{"formula": "uncovered (10-10) surface of hexagonal wurtzite-type ZnO", "case": "ordered monolayer of the carboxylic acid C7H5F9O2 (R-COOH → RCOO* + H*, R = 1H,1H,2H,2H-perfluorohexyl, H* on a surface anion), molecules packed at 2.98 per nm², 1 to a cell", "xc": "r²SCAN+rVV10 on rev-vdW-DF2 geometries", "remark": "not checked against measurements", "energy of reaction per attached molecule starting from the unfunctionalised substrate and the gas (negative if downhill) [eV]": -3.14}
{"formula": "Hf0.5Zr0.5O2 on SiO2/Si(001)", "case": "Hf atom (bonded to 5 O at 1.93 to 2.17 Å; 2.2 Å from the defect's centre; 0.8 Å into the amorphous SiO2 from the SiO2/Hf0.5Zr0.5O2 interface nearest the channel's lower face) at an O vacancy (charge 0; 0.8 Å into the amorphous SiO2 from the SiO2/Hf0.5Zr0.5O2 interface nearest the channel's lower face) in a stack", "xc": "HSE06 ΔSCF", "remark": "atoms' shifts narrowly missed their lab check; one small model of the interface; atoms move off their sites; without the defect, a final state kept from drawing electrons into an empty level; a final state kept from drawing electrons into an empty level; the frozen core made Hf's shifts 21% too large in test molecules", "change in the same atom's Hf 4f binding energy on introducing the defect [eV]": -0.37}
{"formula": "β-Si3N4(0001) surface terminated with 6.0 NH2 and 6.0 NH per nm²", "case": "band of the N-H stretch of hydrogen-bonded NH2 bonded to Hf and Si (the lower in wavenumber of 2 such; one mode per cell) at the reacting site after the step N-HfCl3* + NH3 → N-HfCl2(NH2)* + HCl (earlier: HfCl4 binds at N-H and loses Cl as HCl), in-plane cell area of 1.5 nm²", "xc": "GGA-PBEsol", "remark": "not checked against measurements; the product may have lower forms", "surface-normal component of the infrared intensity per cell [km/mol]": 25}
{"formula": "Co(CO)3(NO) on Si-terminated CoSi2(111) with 5.4 N atoms per nm² preadsorbed", "case": "in-plane cell area 1.12 nm²", "xc": "rev-vdW-DF2", "remark": "the surface itself rearranges; the layer rearranges into a higher form than its reference, and a lower one may exist; the layer has a lower arrangement that the search missed; may include a further rebuilding of the surface; the layer is metastable", "N-O bond length of the adsorbed species [Å]": 1.49}